Computed values

At the rev-vdW-DF2 level, the W(CH$_{3}$)$_{3}$/W(110) adsorption system shows a shortest bond from adsorbate W to surface W of 2.49 Å, a shortest bond from adsorbate C to surface W of 2.37 Å, a shortest bond from adsorbate H to surface W of 2.04 Å, a longest W-C bond length within the adsorbate of 2.23 Å and a C-H bond length within the adsorbate of 1.16 Å.